{"formula": "LuSeCl", "sg": "F4̄3m, cubic", "xc": "TASK", "mean electron mass [m_e]": 0.54}